compound	space group	case	method	remark	formation energy [eV]
VCrIr6	P-6m2	neutral V-on-Ir antisite (site 1 of 2), 24-atom cell, from the pure elements	SCAN	doubtful: it includes the strain energy of another functional's geometry	-0.33
monoclinic Nb2TaSc3C6	C2/m	neutral V_C center (site 2 of 2), 36-atom simulation cell, with respect to the elemental phases	PBEsol	-	0.70
monoclinic Ga3Cu11	Pm	neutral V_Ga center (site 2 of 2), 28-atom host supercell, Ga-rich regime	BEEF-vdW	doubtful: it includes the strain energy of another functional's geometry	1.17
Sc3Zn2Ga	P-3m1	neutral Zn vacancy, 36-atom cell, from the pure elements	optPBE-vdW	doubtful: it includes the strain energy of another functional's geometry	1.48
orthorhombic Zn2SSe	Pmc2_1	neutral V_Zn center (site 1 of 4), 32-atom simulation cell, with respect to the elemental phases	r2SCAN	-	3.77
triclinic Al2GaY8	P-1	neutral Ga_i center, 33-atom simulation cell, with respect to the elemental phases	r²SCAN+D3(BJ)-ATM	-	-0.67
tetragonal Ga4Pt3Y	P4/mmm	neutral V_Y center, 32-atom simulation cell, with respect to the elemental phases	PBEsol	-	4.43
monoclinic TiScSr2O6	C2/m	neutral V_O center (4-fold site), 30-atom simulation cell, with respect to the elemental phases	HSE06	doubtful: it includes the strain energy of another functional's geometry	-1.77
monoclinic FeZr10Sb5	C2	neutral V_Zr center (15-fold site), 32-atom simulation cell, with respect to the elemental phases	BEEF-vdW	doubtful: it includes the strain energy of another functional's geometry	2.23
tetragonal MnHf4	I4/m	neutral C_i center, 25-atom host supercell, Hf-rich regime	MACE-MPA-0 (machine-learned potential)	-	-1.30
tetragonal Ag3AuY4	P4/mmm	neutral Ag_i center, 32-atom simulation cell, with respect to the elemental phases	PET-OMat-S (machine-learned potential)	-	1.55
monoclinic Sn2Si5	C2/m	neutral V_Si center (site 2 of 5), 42-atom host supercell, Sn-rich regime	PBEsol	doubtful	1.38